Simulation summary

Within CCSD(T)//ωB97X-D3(BJ), the gas-phase ligand exchange via proton transfer RhCl₃ + CH₃C(O)OH → Rh(CH₃C(O)O)Cl₂ + HCl (remark: the same calculation in ωB97M-V missed its lab check on activation energies; a ground state's spin is unsure; its basis overbinds saddles with such heavy atoms, so the barrier is probably too low) is found to have an enthalpy of activation at 298 K (triplet pathway, from separated reactants) of -23.3 kJ/mol.

Within HSEsol, In substituting for Hf next to Nb substituting for Hf in baddeleyite-type hafnium dioxide (lowest-energy structure taken separately for each charge) (remark: not checked against measurements) is found to have a V_rel (q = 0) of -0.7 Å3, a strain derivative of the formation energy in charge state 0 under tensile biaxial strain in the (001) plane of 44 meV/% and a dE_f/dε (uniaxial stress ∥ [100], tensile ε > 0, q = 0) of 11 meV/%.

Within transition-state theory with Eckart tunneling on r²SCAN-D4//ωB97X-D3(BJ), Cu(Me-amd) + NH₂ → Cu(CH₃NC(CH₂)NCH₃) + NH₃ in the gas phase (Me-amd: N,N'-dimethylacetamidinate) (remark: not checked against measurements; overstated, as the saddle lies below the reactants; the pair may be trapped as a complex) is found to have a log₁₀ of the second-order rate constant (cm³ molecule⁻¹ s⁻¹) in the infinite-pressure limit at 100 °C of -9.2, a log₁₀ of the second-order rate constant (cm³ molecule⁻¹ s⁻¹) in the infinite-pressure limit at 200 °C of -9.4, a log₁₀ of the second-order rate constant (cm³ molecule⁻¹ s⁻¹) in the infinite-pressure limit at 300 °C of -10.0 and a log₁₀ of the second-order rate constant (cm³ molecule⁻¹ s⁻¹) in the infinite-pressure limit at 400 °C of -10.6.

an extra Sr atom in amorphous Si2N2O (charge +1, mean over cells' lowest sites) was studied in r2SCAN (remark: this method missed its lab check; a learned potential made the glass; charge or spin leaves the guest in some cells; the guest binds to a flaw of the glass in some cells), where its nearest-neighbor distance of Sr equals 2.36 angstrom.

Within DD-RSH-CAM, P substituting for Se in tetragonal ordered Mg₀.₅Zn₀.₅Se [P4̄m2] (alloy with ordered site occupancies) (remark: this method missed its lab check on levels) is found to have a zero-phonon transition energy for electron capture by the q = 0 defect of 2.32 eV, an E_rel (e⁻ capture at q = 0) of 0.58 eV, a ⟨ħω⟩ (e⁻ capture, initial q = 0) of 33 meV, a Huang–Rhys factor S (lower bound, electron capture, q = 0) of 17.3, a configuration-coordinate crossing-point barrier for electron capture by the 0 charge state of 1.32 eV and an Eem (radiative e⁻ capture, initial charge 0) of 1.74 eV.

Within rev-vdW-DF2, the reaction Ru(dmpd)2* → Ru(CH3C(CH2)CHC(CH2)CH2)(dmpd)* + H* on Ru(10-15) precovered with 5.9 O per nm² (1.69 nm² cell, dmpd: 2,4-dimethylpentadienyl) (remark: this method missed its lab check on clean surfaces' barriers; the layer rearranges into a higher form than its reference, and a lower one may exist; the search may have missed a lower arrangement of the layer; it binds differently on the clean surface) is found to have a ΔETS relative to the clean surface (gas-phase reference for both) of 1.76 eV.

Within ωB97M-V/SMD//B3LYP-D4, Ge–Si bond cleavage in Ge(SiH₃)(OH)₂-SiH₃ (a cluster model of SiGe) by OH⁻ in aqueous solution (4 extra explicit H2O, [etchant] = 1 M, associative pathway) (remark: this method missed its lab check) is found to have a free energy of the product complex with respect to the isolated reactants at 25 °C of -19.9 kJ/mol.

Within harmonic transition-state theory on RPBE//rev-vdW-DF2, the elementary step Ni(CH₂CHCH₂)₂(ads) + H(ads) → Ni(CH₂CHCH₂)(ads) + CH₃CHCH₂(ads) on NiAl(110) (Al/Ni termination) precovered with 10.7 H atoms/nm² (A = 0.94 nm²) (remark: the layer rearranges into a higher form than its reference, and a lower one may exist; may be too fast, as any rise to the separated fragments isn't counted) is found to have a log10(kf/s⁻¹) at 200 °C, per site at unit coverages of 4.9, a log10(kf/s⁻¹) at 300 °C, per site at unit coverages of 6.5 and a log10(kf/s⁻¹) at 400 °C, per site at unit coverages of 7.6.

A Zn atom (bonded to 4 O and 1 H; to 4 O without the defect; 1.77 Å from the defect) at an O vacancy holding one H (charge -1; as H on metal; the missing O was bonded to 2 In and 2 Zn; nearest metals Zn at 1.7 Å, Zn at 2.0 Å, In at 2.3 Å, In at 2.4 Å and Ga at 3.5 Å) in a-In–Ga–Zn–O with cation ratio In:Ga:Zn = 5:1:3 was studied in LAK on r²SCAN geometries (remark: such values missed their lab check; a learned potential made the glass; it may ionize in a larger cell; metals trap two of the electrons, and in HSE06 such forms are almost never as stable as charge +1), where its nuclear quadrupole coupling constant C_Q of ⁶⁷Zn equals 21.8 MHz.

Within HSE06 on r²SCAN geometries, AlN (P63mc) with Se on 6.25% of the N sites (3.0×10²¹ cm⁻³) (periodic array of neutral dopants, at the undoped r2SCAN lattice, no spin-orbit coupling) (remark: not checked against measurements; the structure may be peculiar to so small a cell) is found to have a computed Eg between filled and empty bands (doped supercell, sampled k-points) of 1.521 eV.

gaseous ZrCl3(NCO) (name: trichloro(isocyanato)zirconium) was studied in G0W0@ωB97X-D3(BJ)//ωB97X-D3(BJ) (remark: not checked against measurements), where its binding energy of occupied level 13 counted down from the HOMO, degenerate levels counted once equals 39.0 eV.

Within G0W0@ωB97X-D3(BJ)//ωB97X-D3(BJ), gaseous GeMe2(OMe) (name: methoxodimethylgermanium) (remark: not checked against measurements) is found to have a binding energy of occupied level 13 counted down from the HOMO, degenerate levels counted once of 16.9 eV, a binding energy of occupied level 14 counted down from the HOMO, degenerate levels counted once of 21.8 eV, a binding energy of occupied level 15 counted down from the HOMO, degenerate levels counted once of 22.3 eV, a binding energy of occupied level 16 counted down from the HOMO, degenerate levels counted once of 22.8 eV and a binding energy of occupied level 17 counted down from the HOMO, degenerate levels counted once of 30.2 eV.